DFT results

| compound | space group | functional | electron density of states mass [m_e] | effective density of conduction states at 300 K [per cm³] | distance to the next conduction band of its spin [eV] | distance to the conduction bottom of the other spin [eV] | hole mass [m_e] | hole density of states mass [m_e] |
|---|---|---|---|---|---|---|---|---|
| radium ytterbium tantalum oxide (Ra2YbTaO6) | Fm-3m | DFT-r2SCAN | 6.4 | 4.1e+20 | 2.93 | 2.88 | 2.6 | 2.8 |